{"compound": "Sn2TiO4", "space_group": "P42/mbc", "system": "-3% uniaxial strain along [110]", "method": "DFT (PBEsol)", "electron effective mass [m0]": 1.36}
{"compound": "MgTe", "space_group": "I4/m", "method": "DFT (r2SCAN)", "arithmetic mean of the Voigt and Reuss shear moduli [GPa]": 8.89, "isotropic Young's modulus in the Voigt–Reuss–Hill (VRH) scheme [GPa]": 24.56, "elastic stiffness constant C11 [GPa]": 51.87, "elastic stiffness constant C12 [GPa]": 26.73, "elastic stiffness constant C13 [GPa]": 16.14}